Computed values

Within r2SCAN+D3(BJ), TaNb3S8 (space group Imm2) (at 3 gigapascals) is found to have a lattice parameter a of 3.296 Å, a b of 23.00 Å, a c lattice constant of 5.720 Å, a calculated density of 5.485 g/cc, an average nearest-neighbor distance of 2.451 Å and a shortest S nearest-neighbour distance of 2.435 Å.
Within PBE, Mg3VAl9Si5 (space group P-62m) is found to have a lattice parameter a of 6.904 Å and a c lattice constant of 7.581 Å.